[HSE06] hexagonal VIrCo (P6₃/mmc), under biaxial strain of +1.5% in the (0001) plane: lowest optical phonon at the zone centre (negative if imaginary) = 114.6 cm⁻¹
[PBEsol] orthorhombic HgTe (mercury(II) telluride) (Pmmn): bulk modulus = 18 GPa [experiment: HgTe (zincblende, F-43m): bulk modulus = 43 GPa]